r2SCAN gives a free-standing (0001) slab, 0.65 nm thick, of Os in P6$_3$/mmc (slab of 3 atomic layers, ordered Cl adlayer (7.7 atoms/nm²) on the top surface) (remark: not checked against measurements; the adsorbed atoms are so close that they probably repel and overlap) an E$_{ads}$ per Cl atom (vs. ½ Cl$_2$, negative = exothermic, ZPE excluded) of -1.55 eV.
r2SCAN gives a free-standing (100) slab, 1.22 nm thick, of AlPt in P2$_1$3 (10 atomic planes, top and bottom both Al/Pt-terminated, each 0.92 Å from the next Al/Pt layer inward as cut, ordered overlayer of 4.2 Cl adatoms per nm² on the upper surface) (remark: not checked against measurements) an E$_{ads}$ per Cl atom (vs. ½ Cl$_2$, negative = exothermic, ZPE excluded) of -2.18 eV.